Task: estimate the HLE16 result for BaSeI (space group Immm, No. 71) (remark: doubtful).
Answer: direction-averaged hole mass mh (harmonic mean) 8.654 m0